Computed values

RPBE//r²SCAN+rVV10 run on Cl-covered Si0.5Ge0.5(001)-(2×1) under −2.0% epitaxial strain, commensurate with Si, reaction GeH4(g) + Cl* → H* + GeH3Cl(g) (exchange with a surface group; the two bonds swap partners) at a surface Si atom, 2.36 nm² simulation cell (remark: not checked against measurements; one random arrangement of the alloy) finished: adsorption energy before reaction (negative if bound) = 0.12 eV, energy of reaction between isolated reactants and isolated products = 0.03 eV, product-complex energy relative to the separated reactants (products adsorbed, not yet desorbed) = 1.02 eV, desorption energy E_des (gaseous product) = -0.99 eV
r²SCAN+rVV10 run on α-cristobalite SiO2(101) terminated by 4.9 non-geminal single silanol groups per nm², reaction O-Ru(C5H5)* + H2O → O-Ru(OH)* + CpH (co-reactant's ligand exchange; following O-H* + RuCp2 → O-Ru(C5H5)* + CpH; the grafted Ru is bonded to one O and one OH of the surface), 1.63 nm² simulation cell (remark: not checked against measurements) finished: adsorption energy before reaction (negative if bound) = -0.99 eV, energy of reaction between isolated reactants and isolated products = 2.32 eV, product-complex energy relative to the separated reactants (products adsorbed, not yet desorbed) = -0.05 eV, desorption energy E_des (gaseous product) = 2.36 eV
HSE06-D3(BJ)//r²SCAN+rVV10 run on otherwise Br-covered Si(001)-2×1, reaction SiH3CH3(g) → SiH2CH3* + H* (dissociative adsorption) at the two atoms of one dimer (bare Si and bare Si), 2.36 nm² cell (remark: not checked against measurements) finished: adsorption energy before reaction (negative if bound) = -0.92 eV, reaction energy ΔE, separated reactants → product = -2.58 eV
r²SCAN+rVV10 run on bare CuO(111), ligand transfer O* + Hhfac → O-H* + hfac*, which hands hfac to a top Cu atom (originally bonded to 3 O), 1.39 nm² cell (remark: not checked against measurements; r2SCAN+rVV10 distorts this crystal's cell) finished: adsorption energy before reaction (negative if bound) = -1.19 eV, ΔE_rxn (separated reactants → product) = -2.29 eV, reaction energy (from the separated reactants to the product, in the surface's lowest form found) = -2.42 eV